- Cr1 F7 K3 (P4/mbm), uniaxially strained by +3% along [100]: GGA-PBE volume 16.8 Å³ per atom
- Au3 Rb1 S2 (C2/m): r²SCAN computed minimum direct energy gap 1.743 eV
- Pb4 S2 Se1 Te1 (Pm): r²SCAN orientationally averaged effective hole mass (harmonic average) 0.212 m₀
- Hf1 S4 Sn1, two-dimensional crystal, lattice parameters set to TiSnS4 values: GGA-PBE ionization potential (IP) 6.36 eV